Computed values

ScZr4Ge3 in I4/mcm by r2SCAN meta-GGA → ρ 6.66 g/cm^3, energy relative to competing phases 68 meV/atom, cohesive energy (E_coh) 5.62 eV per atom, density of states at the Fermi level 0.55 per eV per atom
Sc2Mg2Ru in I4/mmm by r2SCAN+rVV10 → ρ 3.89 g/cm^3, energy relative to competing phases -6 meV/atom, cohesive energy (E_coh) 4.08 eV per atom, density of states at the Fermi level 0.44 per eV per atom
Hf4Pt4InSn3 in P-43m by r2SCAN meta-GGA → ρ 12.72 g/cm^3, energy relative to competing phases 11 meV/atom, cohesive energy (E_coh) 6.05 eV per atom, density of states at the Fermi level 0.51 per eV per atom
Mg3Al6Si2C8 in P21/c by r2SCAN meta-GGA → ρ 3.06 g/cm^3, energy relative to competing phases 28 meV/atom, cohesive energy (E_coh) 5.29 eV per atom
NiSiTe in R-3m by r2SCAN meta-GGA → ρ 6.34 g/cm^3, energy relative to competing phases 64 meV/atom, cohesive energy (E_coh) 4.12 eV per atom, density of states at the Fermi level 0.52 per eV per atom
Mg19OsS20 in Pmmm by r2SCAN+rVV10 → ρ 3.11 g/cm^3, energy relative to competing phases 61 meV/atom, cohesive energy (E_coh) 4.19 eV per atom
EuGe2-type SrGe2 by r2SCAN meta-GGA → ρ 5.08 g/cm^3, energy relative to competing phases -46 meV/atom, cohesive energy (E_coh) 3.76 eV per atom, density of states at the Fermi level 0.09 per eV per atom
Ti2Ga2Al5 in I4/mmm by r2SCAN meta-GGA → ρ 4.30 g/cm^3, energy relative to competing phases 23 meV/atom, cohesive energy (E_coh) 4.04 eV per atom, density of states at the Fermi level 0.39 per eV per atom
Al8Mo11ReN24 in Amm2 by DFT (PBEsol) → ρ 7.08 g/cm^3, energy relative to competing phases -26 meV/atom, density of states at the Fermi level 0.10 per eV per atom
Ni2Cu2Zn3Ge in P4/mmm by r2SCAN+rVV10 → ρ 8.85 g/cm^3, cohesive energy (E_coh) 3.55 eV per atom, density of states at the Fermi level 0.341 per eV per atom
LuThMn18Co20 in I4/m by r2SCAN meta-GGA → ρ 8.75 g/cm^3, energy relative to competing phases 92 meV/atom, cohesive energy (E_coh) 4.17 eV per atom, density of states at the Fermi level 0.63 per eV per atom
Co3NiCu8 in P3m1 by r2SCAN meta-GGA → ρ 9.16 g/cm^3, energy relative to competing phases 71 meV/atom, cohesive energy (E_coh) 4.10 eV per atom
Hf2TaOs in Fm-3m by r2SCAN meta-GGA → ρ 16.43 g/cm^3, energy relative to competing phases 239 meV/atom, cohesive energy (E_coh) 7.38 eV per atom, density of states at the Fermi level 0.66 per eV per atom
Ta19C20 in I4/m by r2SCAN meta-GGA → ρ 13.83 g/cm^3, energy relative to competing phases 52 meV/atom, cohesive energy (E_coh) 8.36 eV per atom, density of states at the Fermi level 0.26 per eV per atom
Ba8Zn9Al2Si35 in R3 by r2SCAN meta-GGA → ρ 3.91 g/cm^3, cohesive energy (E_coh) 3.94 eV per atom, density of states at the Fermi level 0.271 per eV per atom
ScPt2Zn in Fm-3m by r2SCAN meta-GGA → ρ 13.11 g/cm^3, energy relative to competing phases 62 meV/atom, cohesive energy (E_coh) 5.20 eV per atom, density of states at the Fermi level 0.45 per eV per atom
CsLi2TlTiO4 in P1 by r2SCAN+rVV10 → ρ 5.25 g/cm^3, energy relative to competing phases 50 meV/atom, cohesive energy (E_coh) 4.79 eV per atom
TaAgAl in P2/m by r2SCAN meta-GGA → ρ 10.42 g/cm^3, energy relative to competing phases 65 meV/atom, cohesive energy (E_coh) 4.96 eV per atom, density of states at the Fermi level 0.41 per eV per atom
CuMg2O3 in P21/c by r2SCAN+U+rVV10 → ρ 4.74 g/cm^3, energy relative to competing phases 30 meV/atom
KIrSb in P4/nmm by r2SCAN+rVV10 → ρ 7.33 g/cm^3, energy relative to competing phases 100 meV/atom, cohesive energy (E_coh) 4.06 eV per atom, density of states at the Fermi level 0.72 per eV per atom
TlMgF3 in R-3m by r2SCAN meta-GGA → ρ 6.59 g/cm^3, energy relative to competing phases 17 meV/atom, cohesive energy (E_coh) 4.34 eV per atom
Ta4Pb in P4/nmm by r2SCAN meta-GGA → ρ 14.96 g/cm^3, cohesive energy (E_coh) 6.81 eV per atom, density of states at the Fermi level 1.005 per eV per atom
RbKSeO3 in P-3m1 by r2SCAN meta-GGA → ρ 3.51 g/cm^3, energy relative to competing phases -7 meV/atom, cohesive energy (E_coh) 3.72 eV per atom
Sc4Se3SCl4 in Pm by r2SCAN+D4 → ρ 3.27 g/cm^3, energy relative to competing phases 56 meV/atom
FeNi2Ir2 in R-3m by r2SCAN meta-GGA → ρ 14.69 g/cm^3, energy relative to competing phases 154 meV/atom, cohesive energy (E_coh) 5.60 eV per atom, density of states at the Fermi level 1.01 per eV per atom
Li6AcSb3 in R-3m by r2SCAN+rVV10 → ρ 4.88 g/cm^3, energy relative to competing phases 2 meV/atom, cohesive energy (E_coh) 3.09 eV per atom
Ba3BiAs in P21/c by r2SCAN+rVV10 → ρ 5.57 g/cm^3, energy relative to competing phases 36 meV/atom, cohesive energy (E_coh) 3.69 eV per atom
In8SbP7 in F-43m by r2SCAN+rVV10 → ρ 4.92 g/cm^3, energy relative to competing phases 28 meV/atom, cohesive energy (E_coh) 3.35 eV per atom
K2Nb3Se6 in P63/mcm by r2SCAN meta-GGA → ρ 5.11 g/cm^3, energy relative to competing phases 8 meV/atom, cohesive energy (E_coh) 4.50 eV per atom, density of states at the Fermi level 0.40 per eV per atom
Cu2Ga4O7 in C2/m by r2SCAN+U+rVV10 → ρ 6.14 g/cm^3, energy relative to competing phases 26 meV/atom
Hf3Sn2CN in P21/m by r2SCAN meta-GGA → ρ 11.20 g/cm^3, cohesive energy (E_coh) 6.36 eV per atom, density of states at the Fermi level 0.48 per eV per atom
(NH4)3RbSn4Cl12 in P1 by r2SCAN+rVV10 → ρ 2.71 g/cm^3, energy relative to competing phases 17 meV/atom, cohesive energy (E_coh) 3.27 eV per atom